Calculated properties

| compound | space group | system | method | remark | result |
|---|---|---|---|---|---|
| reactant complex of the gas-phase protolysis Ru(acac)2(CO)2 + HCl → Ru(acac)Cl(CO)2 + Hacac | - | singlet; Hacac: acetylacetone (enol), acac: acetylacetonate | ωB97X-D3(BJ) | - | r(H–O) for the bond made in the reaction 1.77 Å; H-O MBO (bond formed on reaction) 0.04 |
| Ge atom dissolved interstitially in amorphous La₂O₃ | - | charge +4, Fermi level at the gap centre, ⟨lowest-energy site⟩ averaged over the simulation cells | DFT (r2SCAN) | not checked against measurements; a learned potential made the glass; the glass settled further in some cells | dissolution energy relative to bulk Ge -0.09 eV; solution energy referenced to the isolated Ge atom -3.96 eV |
| monoclinic HfO₂ | P2₁/c, #14 | Ba_Hf–V_O complex, on O bonded to 3 Hf at 2.08 Å on average, magnetization 0 μB per cell at charge 0 and 1 μB per cell at charge -1 | DFT (r2SCAN) | such values missed their lab check | lattice relaxation energy in charge state 0, starting from the relaxed structure of charge state -1 1.24 eV; Huang-Rhys parameter for charge state 0, from the relaxed geometry of charge state -1 49; effective phonon energy ħΩ in charge state 0, along the 0/-1 configuration coordinate 21 meV; effective phonon energy ħΩ in charge state -1, along the 0/-1 configuration coordinate 24 meV |
| oxygen vacancy (V_O) in the vicinity of the HfSiO₄/Si(001) interface | - | 4.0 Å into the amorphous HfSiO4 from interface 1, the upper (001) face of Si against HfSiO4, at a site bonded to 2 Hf + 1 Si, Fermi level at the VBM of Si, against O2 molecules | HISS | one site in one model; includes a wider rearrangement of the stack; a nearby site is lower; a lower state of another sort isn't counted; the defect moves or rebonds away from this site; not converged with the cell's size; a lower structure may be missing; not checked against measurements | formation energy, charge state +2 4.16 eV |
| aluminum arsenide (AlAs) | F4̄3m, #216 | tensile axis ∥ [211], all other σ_ij = 0 | DFT (r2SCAN) | not checked against measurements | nominal tensile strain at the stress maximum 20 % |
| hydroxyl-covered (0001) face of alpha-Al₂O₃ bearing 15.3 bridged OH groups per square nanometre | - | O atom (in C4H13AlNO; bonded to H and Al; accepting an H bond from O) of the adsorbed product of the step O-AlH2(NEtMe2)* + H2O → O-AlH(OH)(NEtMe2)* + H2 (earlier: AlH3(NEtMe2) binds at O-H and loses H as H2), surface coverage 0.73 nm⁻² | r2SCAN on r2SCAN+rVV10 geometries | the product may have lower forms | ground-state Bader charge of O -1.42 e; Bader charge on core-ionised O, counting the hole's positive charge -0.83 e; extra electrons in the adsorbate's Bader volumes with the core hole relative to the ground state (overestimate of charge transfer) 0.13 |
| F-43m BAs containing 5.7×10²⁰ cm⁻³ of Be_B defects (1.56% of B sites) | - | without spin-orbit coupling, periodic arrangement of neutral dopant atoms, undoped bulk r2SCAN cell dimensions | HSE06 on r2SCAN geometries | not checked against measurements | E_V − E_F (undoped host with the same number of holes in jellium) 0.253 eV |
| CH₃CH₂I* → C₂H₅* + I* reaction on toluene-precovered (1.1 toluene/nm²) Mo(110) | - | supercell area of 1.75 nm² | harmonic transition-state theory on RPBE//rev-vdW-DF2 | further bonds break past the saddle | log10(k_f/s⁻¹) at 200 °C 11.3; log10(k_f/s⁻¹) at 300 °C 11.5; log10(k_f/s⁻¹) at 400 °C 11.7; common logarithm of the rate constant of the back reaction in s⁻¹ per site, at 300 °C and unit coverages -2.7 |
| H_i near Al₂O₃/In-terminated InP(001) | - | 4.4 Å into the amorphous Al2O3 from interface 1, the upper cation-terminated (001) face of InP against Al2O3, bonded to 1 O at charge +1, bonded to 2 Al at charge -1, Fermi level at the VBM of InP, against H2 molecules | HISS | one site in one model; not checked against measurements | formation energy, charge state 0 2.30 eV; formation energy, charge state -1 3.14 eV |
| rearranged form of amorphous Si3N4 with F and NH | - | one impact of a neutral 5 eV O atom, incident along the normal, on a line that passes 1.77 Å from H 0.7 Å above the top and 1.30 Å from N at the top, slab at 0 K | PBEsol on r2SCAN geometries | not checked against measurements; one trajectory, not a mean; a learned potential made the glass | irreversible energy change: relaxed slab with the O and all ejecta at rest, over the untouched slab and the free projectile -1.87 eV |
| reaction Ru(PhEt)(chd)* + O* → Ru(PhEt)* + cyclo[CH(O)CH2CH2CHCHCH]* on Ru(10-15) | - | PhEt: ethylbenzene, chd: 1,3-cyclohexadiene | harmonic transition-state theory on optB88-vdW//rev-vdW-DF2 | the same calculation in rev-vdW-DF2 missed its lab check on barriers; an adsorbate's ring lies on the surface, and has nearly left its metal; the saddle is only one stage's, and another may be higher; the barrier may be too low, as DFT didn't follow the whole path; the barrier may be far too high, as the path may not begin at the reactant's lowest pose; the path may not begin at the reactant's pose; DFT didn't follow the whole path; the saddle is mainly another motion than the bond's breaking | common logarithm of the rate constant of the back reaction in s⁻¹ per site, at 300 °C and unit coverages -7.1 |
| RuH(PF₃)₃ adsorbed on the Al/Ru termination of RuAl(110) | - | - | r2SCAN+rVV10//rev-vdW-DF2 | the same calculation in rev-vdW-DF2 missed its lab check; some starts fell apart, so it may be short-lived; the slab's lower magnetic state isn't used | formation energy ΔE_f with respect to solid ruthenium and gaseous HF, PH₃ and H₂ -8.99 eV |
| clean Ge(111)-2x2, adatom model | - | reaction Ga(C2H5)3(g) → Ga(C2H5)2* + C2H5* (dissociative adsorption; Ga(C2H5)2 goes to the Ge rest atom and C2H5 to the Ge adatom) at an adatom and the nearest rest atom (bare Ge and bare Ge), 1.66 nm² supercell | transition-state theory on rev-vdW-DF2//r2SCAN+rVV10 | r2SCAN+rVV10 missed its lab check on barriers | common logarithm of the rate constant in s⁻¹ for the adsorbed reactant to cross the barrier at 300 °C 8.6; common logarithm of the rate constant in s⁻¹ for the adsorbed reactant to cross the barrier at 400 °C 9.2; common logarithm of the rate constant in s⁻¹ for the adsorbed reactant to cross the barrier at 500 °C 9.7 |
| Ta atom dissolved interstitially in amorphous Ta₄₀W₃₅Si₂₅ | - | optimized from starting points in the largest free-volume pockets, avg. over sites | PBEsol on r2SCAN geometries | the same calculation in r2SCAN missed its lab check; a learned potential made the glass; other atoms move most in some hops; some hops don't start from their lowest state; the glass settled further at some sites; single hops understate the barrier to diffusion | smallest single-jump activation barrier 1.47 eV |
| F/Rh(100) with 20.9 F atoms nm⁻² adsorbed on the originally clean surface | - | 1.15 nm² supercell | r2SCAN+rVV10 | a rebuilt layer, which a real surface needn't reach; from a provisional projection; its electronic state is in doubt; r2SCAN+rVV10's magnetism here may be an artefact | initial (pre-modification) average ICOHP of the surviving Rh–Rh back bonds of a lifted surface Rh that gains 6 F from the added atoms -1.44 eV; ICOHP averaged over the remaining back bonds to Rh after the modification step, for a lifted surface Rh bonded to 6 of the added F atoms -0.04 eV |
| N_O near the a-SiO₂/a-InGaZnO₄ interface | - | z = 1.3 Å into a-SiO₂ (z = 0 at interface 1), bonding neighbors: 2 Si, 1 Zn | TASK | one site in one model; shallow levels aren't counted | energetically favored charge state with the Fermi level at the top of the valence band of amorphous InGaZnO₄ 0.00 e; equilibrium charge state at E_F = E_C in a-InGaZnO₄ -1 e |
| BAs | F-43m | Cd on B's site at the B core of the 30° Shockley partial, Burgers vector 1/6⟨112⟩, line along ⟨110⟩, glide plane (111), core structure: glide set, with its core atoms paired along the line, one defect per 13.5 Å of line | DFT (r2SCAN) | this method missed its lab check in Si | E_b to the dislocation (q = 0, E_b > 0 attractive) 1.41 eV |
| ZrSiO₄ | I4₁/amd, #141 | F_O–Hᵢ complex, charge +1, spin 1/2, about C1 symmetry, nucleus: O with 1 Si at 1.61 Å and 2 Zr at 2.20 to 2.23 Å, 2.2 Å from the atom with the most spin | hybrid DFT (HSE06) | this charge is never the stable one | principal component of A(¹⁷O) with the smallest absolute value -2.76 MHz; principal component of A(¹⁷O) with the second-largest magnitude 5.19 MHz; principal component of A(¹⁷O) with the largest absolute value 5.68 MHz; A_iso^core(¹⁷O) 1.26 MHz |
| hydroxylated (0001) surface of hexagonal La₂O₃ with 10.0 OH groups per nm² | - | C atom (in C2H5Zn; bonded to 3 H and C) of the adsorbed product of the step O-H* + ZnEt2 → O-ZnEt* + C2H6, surface coverage 0.83 nm⁻² | r2SCAN ΔSCF on r2SCAN+rVV10 geometries | its lab check passed, but had no case like this; one of several forms of this termination; the surface is metastable, as it has a lower form; the product may have lower forms; a little less sure, as it converged slowly | C 1s binding energy (referenced to the vacuum level of the adsorbate-free surface, calibrated to one measured line) 288.71 eV |
| hydroxyl-terminated beta-Ga₂O₃ (010) surface carrying 5.8 OH/nm² at terminal sites and 5.8 OH/nm² at bridging sites | - | O atom (bonded to H and C, and to Ga of the surface; donating 2 H bonds to O) of intact adsorbed MeOH, surface coverage 0.73 nm⁻² | r2SCAN ΔSCF on r2SCAN+rVV10 geometries | its lab check passed, but had no case like this | O 1s binding energy (referenced to the vacuum level of the adsorbate-free surface, calibrated to one measured line) 538.70 eV; oxygen 1s core-electron binding energy shift (ΔCEBE) from the same level in the substrate 2.96 eV; ΔBE_initial(O 1s) vs. substrate peak 1.59 eV; relaxation contribution to the O 1s chemical shift with respect to the substrate peak 1.37 eV |
| wurtzite AlN | P63mc | Ti on Al's site, net spin 1 μB at charge 0 and 2 μB at charge -1 | DFT (r2SCAN) | such barriers missed their lab check, and real ones can be far lower | E_b,n (classical, CC diagram, q = 0 before capture) 0.01 eV; Marcus-theory energy barrier to electron capture, initial charge 0 0.01 eV |
| HCHO on η2-CuAl(001), Al/Cu termination, axes chosen so that b < c < a | - | - | r2SCAN+rVV10//rev-vdW-DF2 | the same calculation in rev-vdW-DF2 missed its lab check on binding energies | harmonic ΔG_ads at 200 °C, 10 Pa -0.95 eV; harmonic ΔG_ads at 300 °C, 10 Pa -0.70 eV; harmonic ΔG_ads at 400 °C, 10 Pa -0.44 eV |
| gas-phase dissociation SnCl3(hfac) → SnCl2(hfac) + Cl | - | hfac: hexafluoroacetylacetonato | r2SCAN-D4//ωB97X-D3(BJ) | not checked against measurements | bond cleavage energy at 0 K 3.33 eV |
| Ti | P6₃/mmc, #194 | kink in the densely packed steps, which alternate between type A and type B, on the (0001) facet, unreconstructed kinked (1̄ 3 2̄ 18) surface with 9.0 Å terraces and a kink every 7.2 Å, A/B step average, mean over Ti sites with CN = 6 (r_cut = 3.41 Å) | DFT-PBEsol | - | outward relaxation perpendicular to the vicinal surface relative to the bulk-terminated position -0.23 Å; average bond length change relative to bulk -3.8 %; ε_d − E_F (occupied states only) -0.93 eV |
| V_O with added H near the a-ZrO₂/a-Al₂O₃ interface | - | 0.9 Å into the a-Al₂O₃ from interface 1 | DFT (r2SCAN) | one site in one model; includes a wider rearrangement of the stack; a lower structure may be missing; the passivant doesn't stay bonded at the defect; a nearby site is lower; a lower state of another sort isn't counted; its depth differs with its charge; not checked against measurements | energy gain on capture of a free H atom (positive if bound), Fermi level at the a-ZrO₂ valence band maximum 4.24 eV; energy gain on capture of a free H atom (positive if bound), Fermi level at the centre of the a-ZrO₂ gap 2.25 eV |
| amorphous mixed oxide of indium, gallium and zinc in the atomic proportions 1:1:4 | - | Zn atom (with a share of the trapped electrons; neighbours O at 1.95, 2.00 and 2.09 Å; nearest metal Zn at 2.59 Å; 4.69 Å from the defect) at interstitial H (charge -1; as a hydroxyl; nearest metals Zn at 2.3 Å, Zn at 2.5 Å, Zn at 2.5 Å, Zn at 2.6 Å and Ga at 2.9 Å) | DFT (r2SCAN) | such values missed their lab check; a learned potential made the glass; it may ionize in a larger cell; metals trap two of the electrons, and in HSE06 such forms are almost never as stable as charge +1; includes a lasting rearrangement of the glass | ⁶⁷Zn NMR quadrupolar coupling parameter C_Q 19.8 MHz; asymmetry parameter of the nuclear quadrupole interaction 0.86 |
| Ga_Si near the SiO₂/GaN polar-face interfaces | - | 1.3 Å deep in a-SiO₂ on N-face GaN (0001̄), interface 2, 1 N + 3 O neighbours | HISS | one site in one model; involves a charge at which the stack's own anions bond to each other; the same calculation in HSE06 missed its lab check | Hubbard U of the defect level, U_eff, with q = 0 as the middle charge state -1.12 eV |
| C_O near the a-Al₂O₃/a-InGaZn₄O₇ interface | - | 6.6 Å into the a-InGaZn₄O₇ from interface 1 | TASK | one site in one model; the glass itself may hold the carrier; includes a wider rearrangement of the stack; an unsure charge correction; the same calculation in HSE06 missed its lab check | (+4/+2) charge transition level above the VBM of amorphous InGaZn₄O₇ 1.59 eV |
| gaseous Ga(OEt)3 | - | name: triethoxogallium | binary-encounter-Bethe (BEB) theory on G0W0 levels//ωB97X-D3(BJ) | not checked against measurements | total electron impact ionisation cross-section at 100 eV 25.3 Å²; total electron impact ionisation cross-section at 200 eV 20.8 Å²; total electron impact ionisation cross-section at 500 eV 12.7 Å²; total electron impact ionisation cross-section at 1000 eV 7.89 Å² |
| ZrO₂:Tm (Pca2₁, 6.25% cation-site substitution, 1.56% of O sites vacant for charge balance) | - | zero stress, one Zr₃₀Tm₂O₆₃ SQS supercell, coherent switching path through the t-phase | DFT-PBEsol | not checked against measurements | polarization switching barrier 29.8 meV per formula unit; total energy change on polarization reversal with the dopant configuration frozen 10.4 meV per formula unit; spontaneous polarisation along c, taken as half the switched charge 49.3 μC cm⁻² |
| InF₃ (011̄2) | - | ligand transfer F* + SiHCl(CH3)2 → Cl* + SiHF(CH3)2, which hands Cl to a top In atom (originally bonded to 6 F), 1.17 nm² supercell | rev-vdW-DF2//r2SCAN+rVV10 | not checked against measurements | energy of the lowest-energy bound state located relative to the separated reactants -1.13 eV; reaction energy from the most strongly bound state found to the separated products 0.43 eV |
| molybdenum nitride (MoN) | Pnma, #62 | tantalum impurity atoms dissolved, chemical potentials bounded by the elemental phases or spontaneous vacancy formation, competing compounds not considered | RPBE on r2SCAN geometries | the same calculation in r2SCAN missed its lab check; the perfect host can distort, which makes this less sure; this route is in doubt | equilibrium activation energy for diffusion by the Mo vacancy mechanism, relative to its most stable site (Mo-rich limit) 3.15 eV; activation energy for Mo-vacancy-mediated diffusion at equilibrium under N-rich conditions, referenced to the most stable site 2.71 eV |